Simulation summary

TiAlN2 [I41/amd], palladium at an interstitial site (Pd_i), ordered alloy; optB86b-vdW on r2SCAN geometries (remark: not checked against measurements); E_sol(Pd) vs. bulk Pd: 8.80 eV
amorphous MgAl2O4, one Kr atom, at one cell's lowest site, centred 2.31 Å from the nearest atom of the undisturbed glass, closest contact Kr to Mg 2.60 Å; r2SCAN on r2SCAN+rVV10 geometries (remark: not checked against measurements; a learned potential made the glass; bonds of the glass change); incorporation energy E_inc (free-gas reference, negative means bound): 1.53 eV
zirconium monocarbide [Fm-3m], silicon atom occupying a zirconium lattice site (SiZr), rich limits from the elemental reference phases or the onset of spontaneous vacancy formation, neglecting secondary compound phases; optB86b-vdW on r2SCAN geometries (remark: not checked against measurements); defect formation energy of dissolved Si, Zr-rich chemical potentials, bulk Si reference: 4.79 eV; defect formation energy of dissolved Si, C-rich chemical potentials, bulk Si reference: 3.60 eV
W2N [I41/amd], La on W's site; optB86b-vdW on r2SCAN geometries (remark: not checked against measurements; the host's order may not be its lowest); La impurity formation energy, referenced to bulk La and bulk W: 0.74 eV
interstitial Co atom in amorphous hydrogenated silicon carbonitride, a-SiCN:H, containing 21 at.% H, net charge -1, Fermi energy at midgap, cell average over ground-state sites; r2SCAN+rVV10 on r2SCAN geometries (remark: not checked against measurements; the glass is a bond-switching model; the guest binds to a flaw of the glass in some cells; the glass settled further in some cells); solution energy with bulk cobalt as the reference state: 0.98 eV; E_sol vs. isolated Co atom: -3.91 eV
non-crystalline Ga2O3, one N2 molecule, lowest-energy site in one cell, centered 0.77 Å from the nearest atom of the pristine glass, shortest contact N–O 2.48 Å; r2SCAN on r2SCAN+rVV10 geometries (remark: not checked against measurements; a learned potential made the glass; bonds of the glass change); incorporation energy E_inc (free-gas reference, negative means bound): 1.24 eV
vanadium mononitride [P-6m2], nickel atom occupying a nitrogen lattice site (Ni_N); RPBE on r2SCAN geometries (remark: not checked against measurements); E_sol(Ni) vs. bulk Ni and N2: 6.81 eV
interstitial In in amorphous Ru72B28, geometry-optimized from the largest cavities, site average; RPBE on r2SCAN geometries (remark: not checked against measurements; a learned potential made the glass); solution energy with bulk indium as the reference state: 1.67 eV
amorphous GeS2, one HF molecule, at one cell's lowest site, centred 3.04 Å from the nearest atom of the undisturbed glass, closest contacts H to S 2.14 Å and F to S 3.04 Å; PBE0-D3(BJ) on r2SCAN+rVV10 geometries (remark: not checked against measurements; a learned potential made the glass); incorporation energy E_inc (free-gas reference, negative means bound): -0.40 eV
rhodium metal [Fm-3m], substitutional cadmium dopant (CdRh); RPBE on r2SCAN geometries (remark: not checked against measurements); E_sol(Cd) vs. bulk Cd: 0.47 eV
zirconium mononitride [Fm-3m], iron atom occupying a zirconium lattice site (FeZr), rich limits from the elemental reference phases or the onset of spontaneous vacancy formation, neglecting secondary compound phases; RPBE on r2SCAN geometries (remark: not checked against measurements); defect formation energy of dissolved Fe, Zr-rich chemical potentials, bulk Fe reference: 3.07 eV; defect formation energy of dissolved Fe, N-rich chemical potentials, bulk Fe reference: 1.10 eV
niobium trialuminide [I4/mmm], gallium atom occupying a niobium lattice site (GaNb), rich limits from the elemental reference phases or the onset of spontaneous vacancy formation, neglecting secondary compound phases; optB86b-vdW on r2SCAN geometries (remark: not checked against measurements); defect formation energy of dissolved Ga, Nb-rich chemical potentials, bulk Ga reference: 3.27 eV; defect formation energy of dissolved Ga, Al-rich chemical potentials, bulk Ga reference: 1.60 eV
rhodium silicide [Pnma], magnesium atom occupying a rhodium lattice site (MgRh), rich limits from the elemental reference phases or the onset of spontaneous vacancy formation, neglecting secondary compound phases; r2SCAN (remark: not checked against measurements); defect formation energy of dissolved Mg, Rh-rich chemical potentials, bulk Mg reference: 2.07 eV; defect formation energy of dissolved Mg, Si-rich chemical potentials, bulk Mg reference: 0.38 eV
PtAl2 [Fm-3m], W on Al's site; optB86b-vdW on r2SCAN geometries (remark: not checked against measurements); W impurity formation energy, referenced to bulk W and bulk Al: 2.72 eV
ScAl [Pm-3m], magnesium atom occupying an aluminum lattice site (MgAl); RPBE on r2SCAN geometries (remark: not checked against measurements); Mg impurity formation energy, referenced to bulk Mg and bulk Al: 0.51 eV
non-crystalline Y2Si2O7, one Ar atom, lowest-energy site in one cell, centered 2.48 Å from the nearest atom of the pristine glass, shortest contact Ar–O 2.78 Å; r2SCAN on r2SCAN+rVV10 geometries (remark: not checked against measurements; a learned potential made the glass); incorporation energy E_inc (free-gas reference, negative means bound): 0.75 eV
titanium aluminide [P4/mmm], Cl bound to the Ti vacancy, Cl coordinated by 4 Ti and 4 Al, one Al displaced from its site onto the Ti sublattice, vacancy formation energy included, Cl referenced to Cl2 gas and removed Ti to elemental Ti; r2SCAN+rVV10 on rescaled r2SCAN geometries (remark: not checked against measurements; run without spin, though r2SCAN would give the crystal moments); solution energy without ZPE correction: 1.41 eV; ZPE-corrected solution energy (ZPE from r2SCAN): 1.44 eV
interstitial Ir in amorphous Ta2O5, net charge +2, Fermi energy at midgap, cell average over ground-state sites; r2SCAN (remark: not checked against measurements; a learned potential made the glass); solution energy with bulk iridium as the reference state: 2.24 eV; E_sol vs. isolated Ir atom: -4.86 eV
palladium silicide [P-62m], copper at an interstitial site (Cu_i); RPBE on r2SCAN geometries (remark: not checked against measurements); E_sol(Cu) vs. bulk Cu: 0.27 eV
molybdenum phosphide [P-6m2], cadmium atom occupying a phosphorus lattice site (CdP); r2SCAN (remark: not checked against measurements); Cd impurity formation energy, referenced to bulk Cd and bulk P: 4.03 eV
Nb4N3 [I4/mmm], potassium atom occupying a niobium lattice site (KNb), lowest of the nonequivalent sites, elemental-reference or zero-vacancy-energy bounds for the rich limits, equilibrium with other compounds disregarded; optB86b-vdW on r2SCAN geometries (remark: not checked against measurements); defect formation energy of dissolved K, Nb-rich chemical potentials, bulk K reference: 4.07 eV; defect formation energy of dissolved K, N-rich chemical potentials, bulk K reference: 2.06 eV
interstitial Sb in amorphous AlN, charge state 0, averaged over the lowest-energy site in each cell; PBEsol on r2SCAN geometries (remark: not checked against measurements; a learned potential made the glass; charge or spin leaves the guest in some cells; the glass settled further in some cells); solution energy with bulk antimony as the reference state: 2.74 eV; E_sol vs. isolated Sb atom: -0.36 eV
WSi2 [I4/mmm], Sb on Si's site; PBEsol on r2SCAN geometries (remark: not checked against measurements; may not be converged with the cell's size); Sb impurity formation energy, referenced to bulk Sb and bulk Si: 2.67 eV
Mo2C [Pbcn], Hf on Mo's site; r2SCAN (remark: not checked against measurements); Hf impurity formation energy, referenced to bulk Hf and bulk Mo: -1.14 eV